Simulation summary

With r2SCAN, we obtain for a Zn atom (bonded to 4 O; 3.75 Å from the defect) at interstitial H (charge -1; as H on metal; nearest metals Zn at 1.6 Å, In at 2.1 Å, Zn at 2.1 Å, Ga at 3.0 Å and In at 3.2 Å) in low-density amorphous structure of InGaZnO4 at 4.75 grams per cubic centimetre (remark: not checked against measurements; a learned potential made the glass; usually not the lowest form at this charge; without the cell's charged background, about 0.2 eV higher per unit of positive charge; with the core hole its sign may differ) a Zn 1s binding energy shift in the initial-state approximation, relative to the Zn mean in the pristine film of 0.07 eV and an initial-state Zn 1s core-level binding energy shift relative to the same atom in the defect-free structure of 0.03 eV.